Simulation summary

GGA-PBEsol gives the point defect Br_{Te} (next to 3 Au and 1 In) in AuInTe₂ (R3m) (1 out of 14) a density of electronic states g(E) within roughly 0.4 eV on either side of the Fermi level of 0.228 states/eV per atom.
PBE+D3 gives Ag₂CuSn (Pmm2) a density of electronic states g(E) within roughly 0.4 eV on either side of the Fermi level of 0.266 states/eV per atom.